Rb3DyHo2O6 (space group C2/m) by r2SCAN shifted to the HSE06 gap -> static index of refraction (electronic only) 1.83, high-frequency relative permittivity 3.34, 589 nm refractive index 1.86, long-wavelength refractive-index anisotropy 0.061, refractive-index anisotropy at 589 nm 0.065, reciprocal dispersive power 42
Fe5Ge (space group P-3m1) by DFT-r2SCAN -> imaginary part of the dielectric constant due to interband transitions at 0.5 eV 52, imaginary part of the dielectric constant due to interband transitions at 0.75 eV 45, imaginary part of the dielectric constant due to interband transitions at 1 eV 38, imaginary part of the dielectric constant due to interband transitions at 1.25 eV 29, imaginary part of the dielectric constant due to interband transitions at 1.5 eV 26, imaginary part of the dielectric constant due to interband transitions at 2 eV 16